Calculated properties

At the GW (G0W0@r2SCAN) level, Ag5Hg2In5(SO4)12 [P2/m] (start: r²SCAN) shows a calculated bandgap energy of 4.1 eV.
According to HSE06, K7La5H2O10 [C2/m] has a calculated bandgap energy of 4.0 eV.
According to HSE06, triclinic Sn8BeLa16Ca7O48 [P1] has a calculated bandgap energy of 5.6 eV.
According to HSE06, trigonal TiPb2Ba3O9 [P-3m1] has a calculated bandgap energy of 2.1 eV.
At the HSE06 level, tetragonal BiMgRb [P4/nmm] shows a calculated bandgap energy of 0.9 eV.
According to r²SCAN, tetragonal Lu4O2NH5 [P-42m] has a calculated bandgap energy of 2.8 eV.
According to HSE06, monoclinic KGeTaO5 [P2_1/c] has a calculated bandgap energy of 5.6 eV.
According to DD-RSH-CAM with spin-orbit coupling, Ag3PSe4 [Pmn21] has a calculated bandgap energy of 1.7 eV.